Computed values

We ran r2SCAN+rVV10 on Cs2In6Ge3Te14 (P-3m1) and found that its ΔE_f is -0.50 eV atom⁻¹.